Calculated properties

DFT (r2SCAN) predicts that an O atom (bonded to 2 In and 1 Ga; 2.95 Å from the defect) at an O vacancy holding one H (charge +1; as H on metal; the missing O was bonded to 1 In, 1 Ga and 1 Zn; nearest metals Ga at 1.8 Å, In at 2.3 Å, Zn at 2.6 Å, Ga at 3.3 Å and Zn at 3.5 Å) in amorphous indium gallium zinc oxide with an atomic ratio of In:Ga:Zn = 2:1:1 (remark: not checked against measurements; a learned potential made the glass; without the cell's charged background, about 0.2 eV higher per unit of positive charge; with the core hole its sign may differ) has an initial-state oxygen 1s core-electron binding energy minus its mean value in the film without defects of 0.20 eV and a change in the atom's initial-state O 1s binding energy on introducing the defect of 0.11 eV.
DFT (r2SCAN) predicts that an O atom (bonded to 1 Ga and 3 Zn; 2.85 Å from the defect) (the lower in shift of 2 such) at an O vacancy holding two H (charge +2; as one H on metal and a hydroxyl; the missing O was bonded to 2 Ga and 1 Zn; nearest metals Ga at 1.8 Å, Ga at 1.9 Å, Zn at 2.3 Å, Zn at 2.7 Å and Zn at 3.6 Å) in amorphous Ga-Zn-O with Ga:Zn = 1:2 (remark: not checked against measurements; a learned potential made the glass; without the cell's charged background, about 0.2 eV higher per unit of positive charge; with the core hole its sign may differ) has an initial-state oxygen 1s core-electron binding energy minus its mean value in the film without defects of 0.23 eV and a change in the atom's initial-state O 1s binding energy on introducing the defect of 0.31 eV.
DFT (r2SCAN) gives an O atom (bonded to 1 In, 1 Ga and 1 Zn; 2.83 Å from the defect) at interstitial H (charge +1; as a hydroxyl; nearest metals Zn at 2.4 Å, Zn at 2.5 Å, In at 2.6 Å, Ga at 2.9 Å and In at 3.0 Å) in amorphous InGaZnO4 generated with a cooling rate of 3 K/ps (remark: not checked against measurements; a learned potential made the glass; includes a lasting rearrangement of the glass; without the cell's charged background, about 0.2 eV higher per unit of positive charge; with the core hole its sign may differ) an initial-state oxygen 1s core-electron binding energy minus its mean value in the film without defects of -0.35 eV and a change in the atom's initial-state O 1s binding energy on introducing the defect of -0.09 eV.
DFT (r2SCAN) predicts that an O atom (bonded to 3 Ga; 2.65 Å from the defect) at an O vacancy holding one H (charge +1; as H on metal; the missing O was bonded to 4 Ga; nearest metals Ga at 1.8 Å, Ga at 2.1 Å, Ga at 2.2 Å, Ga at 2.3 Å and Ga at 3.4 Å) in amorphous Ga2O3 (remark: not checked against measurements; a learned potential made the glass; without the cell's charged background, about 0.2 eV higher per unit of positive charge; with the core hole its sign may differ) has an initial-state oxygen 1s core-electron binding energy minus its mean value in the film without defects of 0.18 eV and a change in the atom's initial-state O 1s binding energy on introducing the defect of 0.20 eV.
DFT (r2SCAN) predicts that an O atom (bonded to 2 In and 1 Ga; 1.85 Å from the defect) at interstitial H (charge +1; as a hydroxyl; nearest metals Ga at 2.4 Å, Ga at 2.4 Å, In at 2.9 Å, In at 3.1 Å and Ga at 3.1 Å) in amorphous indium gallium zinc oxide with an atomic ratio of In:Ga:Zn = 2:2:1 (remark: not checked against measurements; a learned potential made the glass; without the cell's charged background, about 0.2 eV higher per unit of positive charge; with the core hole its sign may differ) has an initial-state oxygen 1s core-electron binding energy minus its mean value in the film without defects of -0.02 eV and a change in the atom's initial-state O 1s binding energy on introducing the defect of 0.36 eV.
DFT (r2SCAN) predicts that an O atom (bonded to 2 Ga and 1 Zn; 2.89 Å from the defect) at an O vacancy holding two H (charge 0; as two H on metals; the missing O was bonded to 1 Ga and 3 Zn; nearest metals Zn at 2.0 Å, Zn at 2.1 Å, Ga at 2.6 Å, Zn at 2.8 Å and Zn at 3.3 Å) in amorphous indium gallium zinc oxide with an atomic ratio of In:Ga:Zn = 1:3:6 (remark: not checked against measurements; a learned potential made the glass; with the core hole its sign may differ) has an initial-state oxygen 1s core-electron binding energy minus its mean value in the film without defects of 0.26 eV and a change in the atom's initial-state O 1s binding energy on introducing the defect of 0.25 eV.
DFT (r2SCAN) predicts that an O atom (bonded to 1 In and 2 Zn; 3.61 Å from the defect) at interstitial H (charge -1; as H on metal; nearest metals Zn at 1.6 Å, In at 2.0 Å, Zn at 2.3 Å, Zn at 2.8 Å and In at 3.3 Å) in amorphous In-Zn-O with In:Zn = 1:2 (remark: not checked against measurements; a learned potential made the glass; usually not the lowest form at this charge; without the cell's charged background, about 0.2 eV higher per unit of positive charge; with the core hole its sign may differ) has an initial-state oxygen 1s core-electron binding energy minus its mean value in the film without defects of -0.29 eV and a change in the atom's initial-state O 1s binding energy on introducing the defect of 0.02 eV.
DFT (r2SCAN) predicts that an O atom (bonded to 4 Zn; 3.09 Å from the defect) at an O vacancy (charge 0; the missing O was bonded to 2 In and 1 Zn; nearest metals Zn at 1.6 Å, In at 1.9 Å, In at 2.3 Å, Zn at 2.7 Å and Zn at 3.1 Å) in amorphous In-Zn oxide (In:Zn = 1:3) (remark: not checked against measurements; a learned potential made the glass; it may ionize in a larger cell; with the core hole its sign may differ) has an initial-state oxygen 1s core-electron binding energy minus its mean value in the film without defects of 0.20 eV and a change in the atom's initial-state O 1s binding energy on introducing the defect of 0.09 eV.
DFT (r2SCAN) predicts that an O atom (bonded to 1 Ga and 3 Zn; 2.85 Å from the defect) at an O vacancy holding one H (charge -1; as H on metal; the missing O was bonded to 1 Ga and 2 Zn; nearest metals Zn at 1.6 Å, Zn at 1.7 Å, Zn at 2.1 Å, Zn at 2.2 Å and Zn at 3.3 Å) in amorphous In-Ga-Zn oxide (In:Ga:Zn = 1:1:4) (remark: not checked against measurements; a learned potential made the glass; it may ionize in a larger cell; metals trap two of the electrons, and in HSE06 such forms are almost never as stable as charge +1; includes a lasting rearrangement of the glass; without the cell's charged background, about 0.2 eV higher per unit of positive charge; with the core hole its sign may differ) has an initial-state oxygen 1s core-electron binding energy minus its mean value in the film without defects of -0.34 eV and a change in the atom's initial-state O 1s binding energy on introducing the defect of 0.04 eV.
DFT (r2SCAN) gives an O atom (bonded to 1 In and 2 Zn; 3.51 Å from the defect) at an O vacancy (charge 0; the missing O was bonded to 2 In and 2 Zn; nearest metals In at 1.7 Å, Zn at 2.2 Å, In at 2.4 Å, Zn at 2.6 Å and Zn at 3.3 Å) in amorphous In-Zn-O with In:Zn = 2:1 (remark: not checked against measurements; a learned potential made the glass; with the core hole its sign may differ) an initial-state oxygen 1s core-electron binding energy minus its mean value in the film without defects of -0.09 eV and a change in the atom's initial-state O 1s binding energy on introducing the defect of 0.12 eV.
DFT (r2SCAN) predicts that an O atom (bonded to 2 In and 2 Zn; 2.93 Å from the defect) at an O vacancy holding one H (charge +1; as H on metal; the missing O was bonded to 1 In and 3 Zn; nearest metals Zn at 1.8 Å, In at 2.1 Å, Zn at 2.4 Å, Zn at 2.4 Å and In at 3.6 Å) in amorphous In-Ga-Zn oxide (In:Ga:Zn = 5:1:6) (remark: not checked against measurements; a learned potential made the glass; without the cell's charged background, about 0.2 eV higher per unit of positive charge; with the core hole its sign may differ) has an initial-state oxygen 1s core-electron binding energy minus its mean value in the film without defects of -0.15 eV and a change in the atom's initial-state O 1s binding energy on introducing the defect of 0.00 eV.
DFT (r2SCAN) predicts that an O atom (bonded to 3 Ga and 1 Zn; 3.19 Å from the defect) at interstitial H (charge +1; as a hydroxyl; nearest metals Ga at 2.4 Å, Zn at 2.4 Å, Ga at 2.6 Å, Ga at 3.1 Å and Ga at 3.2 Å) in amorphous Ga-Zn-O with Ga:Zn = 5:1 (remark: not checked against measurements; a learned potential made the glass; without the cell's charged background, about 0.2 eV higher per unit of positive charge; with the core hole its sign may differ) has an initial-state oxygen 1s core-electron binding energy minus its mean value in the film without defects of 0.90 eV and a change in the atom's initial-state O 1s binding energy on introducing the defect of 0.62 eV.
DFT (r2SCAN) predicts that an O atom (bonded to 2 In and 1 Zn; 3.23 Å from the defect) at interstitial H (charge -1; as a hydroxyl; nearest metals In at 2.6 Å, In at 2.7 Å, In at 2.7 Å, Zn at 2.9 Å and Zn at 3.1 Å) in amorphous In-Zn-O with In:Zn = 1:1 (remark: not checked against measurements; a learned potential made the glass; metals trap two of the electrons, and in HSE06 such forms are almost never as stable as charge +1; includes a lasting rearrangement of the glass; without the cell's charged background, about 0.2 eV higher per unit of positive charge; with the core hole its sign may differ) has an initial-state oxygen 1s core-electron binding energy minus its mean value in the film without defects of -0.30 eV and a change in the atom's initial-state O 1s binding energy on introducing the defect of 0.05 eV.
DFT (r2SCAN) predicts that an O atom (bonded to 3 In and 1 Zn; 3.00 Å from the defect) at an O vacancy holding one H (charge +1; as H on metal; the missing O was bonded to 2 In and 2 Ga; nearest metals In at 2.0 Å, Ga at 2.3 Å, In at 2.3 Å, Ga at 2.4 Å and In at 2.9 Å) in amorphous indium gallium zinc oxide with an atomic ratio of In:Ga:Zn = 3:2:1 (remark: not checked against measurements; a learned potential made the glass; without the cell's charged background, about 0.2 eV higher per unit of positive charge; with the core hole its sign may differ) has an initial-state oxygen 1s core-electron binding energy minus its mean value in the film without defects of 0.16 eV and a change in the atom's initial-state O 1s binding energy on introducing the defect of 0.01 eV.
DFT (r2SCAN) predicts that an O atom (of a hydroxyl; neighbours Zn at 1.97 Å (which has 4 O), Zn at 1.98 Å (4 O), Zn at 2.26 Å (4 O); H at 0.973 Å; 0.97 Å from the defect) at interstitial H (charge -1; as a hydroxyl; nearest metals Zn at 2.5 Å, Ga at 2.6 Å, Zn at 2.6 Å, Zn at 2.6 Å and Zn at 2.6 Å) in amorphous Ga-Zn-O with Ga:Zn = 1:1 (remark: not checked against measurements; a learned potential made the glass; it may ionize in a larger cell; metals trap two of the electrons, and in HSE06 such forms are almost never as stable as charge +1; includes a lasting rearrangement of the glass; without the cell's charged background, about 0.2 eV higher per unit of positive charge; with the core hole its sign may differ) has an initial-state oxygen 1s core-electron binding energy minus its mean value in the film without defects of 0.69 eV and a change in the atom's initial-state O 1s binding energy on introducing the defect of 0.50 eV.
DFT (r2SCAN) predicts that an O atom (bonded to 2 In and 1 Zn; 3.47 Å from the defect) at interstitial H (charge -1; as H on metal; nearest metals Zn at 1.5 Å, In at 2.0 Å, In at 3.3 Å, Zn at 3.6 Å and In at 3.7 Å) in amorphous indium gallium zinc oxide with an atomic ratio of In:Ga:Zn = 1:1:2 (remark: not checked against measurements; a learned potential made the glass; usually not the lowest form at this charge; includes a lasting rearrangement of the glass; without the cell's charged background, about 0.2 eV higher per unit of positive charge; with the core hole its sign may differ) has an initial-state oxygen 1s core-electron binding energy minus its mean value in the film without defects of -0.19 eV and a change in the atom's initial-state O 1s binding energy on introducing the defect of -0.18 eV.